DFT results

Within r2SCAN+SOC, Y2Cu2Ga (space group Immm) is found to have a N(E) within ~0.2 eV of E_F of 0.757 states/eV per atom.
Neutral antisite Cd on the Sn sublattice (site 2 of 2) in magnesium cadmium tin oxide (MgCd3Sn2O6) (space group Pm) (24-atom supercell, elemental reference states) was studied in r2SCAN+D3(BJ), where its E_form equals 1.55 eV.
Within HSE06, a Ti-on-Nb substitution in niobium cobalt antimonide (Nb4Co5Sb5) (space group I-4) (1/8 substitution) (remark: doubtful: the k-mesh, or the interpolation on it, may be too coarse) is found to have a calculated maximum gap around the Fermi energy of 1.372 eV.
Within PET-MAD-S 1.6 (machine-learned potential), an Au-on-Pd substitution in barium palladium rhodium germanide (BaPdRhGe2) (space group I-4m2) (1/5 substitution) (remark: doubtful: it relaxed to a cell whose proportions differ from the given one's by over 8%) is found to have a substitution energy of 0.92 eV.
A (100) slab of tantalum gallium carbide (Ta4Ga2C) (space group Pbam) (7.2 Å slab) was studied in GAM, where its N(E) within ~0.2 eV of E_F equals 0.640 states/eV per atom.
Within MACE-MPA-0 (machine-learned potential), the Ti-Ta-Mn compound Ti3TaMn2 (space group P4/mmm) is found to have a ΔE_f of -0.18 eV/atom.
A slab cut parallel to the (10-10) plane of Sc-Ru-Pt compound Sc3RuPt2 (~12 Å slab cut parallel to {211} of the cubic parent structure, with Ir occupying the outermost Pt sites) was studied in HSE06 (remark: doubtful), where its N(E) within ~0.2 eV of E_F equals 0.428 states/eV per atom.
Within N12, a neutral H interstitial in K2Na2SSe (space group P4mm) (24-atom cell) (remark: doubtful) is found to have a calculated maximum gap around the Fermi energy of 0.847 eV.
Within rVV10, Ga substituting for Pt in Zr2PtS6 (space group P-3m1) (1 in 4) is found to have a substitution energy of 0.25 eV.
Pt2AuSn6 (space group P-31m) was studied in PBEsol, where its bulk modulus K equals 83 GPa.
Within N12, the Fe-Pd-Ni compound FePd8Ni2 (space group C2/m) is found to have a net magnetic moment μ of 0.65 μB per atom.
Within mBEEF, a neutral S self-interstitial in Zn6S5Se (space group Pm) (24-atom supercell, elemental reference states) (remark: doubtful: it includes the strain energy of another functional's geometry) is found to have an E_form of 2.66 eV.